formula	symmetry	theory	formation energy [eV per atom]
rhombohedral ScZrIrPtSb2	R3m	HSE06	-1.28
tetragonal UHf3C4	P4/nmm	PBEsol	-0.75
hexagonal RbIrO3	P63/mmc	r²SCAN	-1.15
orthorhombic CoCu2GaSb2	I212121	r²SCAN+rVV10	0.02
LaThIrPt5Ga	Cm	r²SCAN	-0.99
monoclinic Cs3BiO	Cm	r²SCAN+rVV10	-0.98
tetragonal K2PtO4	I4/mmm	r²SCAN	-0.89
tetragonal CsCu6Ge2	P4/mmm	r²SCAN	0.04